r2SCAN + spin-orbit coupling run on CsKAuSb (P2₁/m, #11) finished: energy separation of the spin-split valence bands = 0.00 meV, VB spin-splitting coefficient α = 0.00 eV Å, spin-orbit-induced spin splitting in the conduction band = 0.00 meV, CB spin-splitting coefficient α = 0.00 eV Å
r2SCAN + spin-orbit coupling run on lithium orthoniobate (Li₃NbO₄) (P2/c, #13) finished: energy separation of the spin-split valence bands = 0.00 meV, VB spin-splitting coefficient α = 0.00 eV Å, spin-orbit-induced spin splitting in the conduction band = 0.00 meV, CB spin-splitting coefficient α = 0.00 eV Å
r2SCAN + spin-orbit coupling run on NaCd2GaF8 (Cmmm) finished: energy separation of the spin-split valence bands = 0.00 meV, VB spin-splitting coefficient α = 0.00 eV Å, spin-orbit-induced spin splitting in the conduction band = 0.00 meV, CB spin-splitting coefficient α = 0.00 eV Å
r2SCAN + spin-orbit coupling run on C₁₃H₁₂N₂O (P-1, #2) finished: energy separation of the spin-split valence bands = 0.00 meV, VB spin-splitting coefficient α = 0.00 eV Å, spin-orbit-induced spin splitting in the conduction band = 0.00 meV, CB spin-splitting coefficient α = 0.00 eV Å
r2SCAN + spin-orbit coupling run on La₃AgGeS₇ (P6₃, #173) finished: energy separation of the spin-split valence bands = 30 meV, spin-orbit-induced spin splitting in the conduction band = 0.00 meV
r2SCAN + spin-orbit coupling run on Ag₂Nb₂(P₂O₇)₃ (P6₃/m, #176) finished: energy separation of the spin-split valence bands = 0.00 meV, VB spin-splitting coefficient α = 0.00 eV Å, spin-orbit-induced spin splitting in the conduction band = 0.00 meV, CB spin-splitting coefficient α = 0.00 eV Å
r2SCAN + spin-orbit coupling run on Y₂ReO₅ (I4/m, #87) finished: energy separation of the spin-split valence bands = 0.00 meV, VB spin-splitting coefficient α = 0.00 eV Å, spin-orbit-induced spin splitting in the conduction band = 0.00 meV, CB spin-splitting coefficient α = 0.00 eV Å
r2SCAN + spin-orbit coupling run on Na2SrAg2Sb2 (R-3m) finished: energy separation of the spin-split valence bands = 0.00 meV, VB spin-splitting coefficient α = 0.00 eV Å, spin-orbit-induced spin splitting in the conduction band = 0.00 meV, CB spin-splitting coefficient α = 0.00 eV Å
r2SCAN + spin-orbit coupling run on Sn₂SeS₃ (P-1, #2) finished: energy separation of the spin-split valence bands = 0.00 meV, VB spin-splitting coefficient α = 0.00 eV Å, spin-orbit-induced spin splitting in the conduction band = 0.00 meV, CB spin-splitting coefficient α = 0.00 eV Å
r2SCAN + spin-orbit coupling run on Cs2PbCe2Se6 (C2/m) finished: energy separation of the spin-split valence bands = 0.00 meV, VB spin-splitting coefficient α = 0.00 eV Å, spin-orbit-induced spin splitting in the conduction band = 0.00 meV, CB spin-splitting coefficient α = 0.00 eV Å
r2SCAN + spin-orbit coupling run on HgGaSeBr (P3m1, #156) finished: energy separation of the spin-split valence bands = 22 meV, spin-orbit-induced spin splitting in the conduction band = 4 meV, CB spin-splitting coefficient α = 0.31 eV Å
r2SCAN + spin-orbit coupling run on CdAl₂I₈ (C2/m, #12) finished: energy separation of the spin-split valence bands = 0.00 meV, VB spin-splitting coefficient α = 0.00 eV Å, spin-orbit-induced spin splitting in the conduction band = 0.00 meV, CB spin-splitting coefficient α = 0.00 eV Å